DFT results

1. PuRh₂Si₂ [#139], (100) biaxial strain, ε = +1%: PBEsol (remark: not the ground state) density of states within about 0.2 eV of the Fermi level 1.618 states/eV per atom, spin polarisation near the Fermi level 73.73 %, largest spin moment on one atom 5.019 μB, energy relative to the unstrained cell 2.543 meV/atom, mean in-plane stress, positive in tension 2.582 GPa
2. NbTa2Pt2Al4 [C222], at 4 GPa: rev-vdW-DF2 density of states within about 0.2 eV of the Fermi level 0.809 states/eV per atom
3. SrAuAs [P-6m2], +2.4% biaxial strain in the (0001) plane: TM density of states within about 0.2 eV of the Fermi level 0.197 states/eV per atom, mean Fermi velocity 3.793 10⁵ m/s, energy relative to the unstrained cell 15.47 meV/atom, mean in-plane stress, positive in tension 4.099 GPa
4. W₂CoPt₄Cu [#123]: TM density of states within about 0.2 eV of the Fermi level 1.053 states/eV per atom, spin polarisation near the Fermi level 4.14 %, largest spin moment on one atom 1.657 μB
5. MoRuIrO₆ [#156], (0001) biaxial strain, ε = -2.4%: r2SCAN density of states within about 0.2 eV of the Fermi level 0.365 states/eV per atom, spin polarisation near the Fermi level 6.07 %, largest spin moment on one atom 1.752 μB, energy relative to the unstrained cell 18.09 meV/atom, mean in-plane stress, positive in tension -10.41 GPa
6. ordered GaAs₀.₅Sb₀.₅ [#160], (101̄0)-plane biaxial strain: +2%, cell clamped out of plane: PBEsol density of states within about 0.2 eV of the Fermi level 0.037 states/eV per atom, energy relative to the unstrained cell 8.155 meV/atom, mean in-plane stress, positive in tension 2.595 GPa
7. NbO [#221], shear strain of +2.25% between the [001] and [110] directions: PBEsol density of states within about 0.2 eV of the Fermi level 0.380 states/eV per atom, energy relative to the unstrained cell 2.203 meV/atom, shear stress 2.614 GPa
8. RuB [P-6m2], +0.8% uniaxial strain along [11-20]: TPSS density of states within about 0.2 eV of the Fermi level 0.284 states/eV per atom, mean Fermi velocity 6.501 10⁵ m/s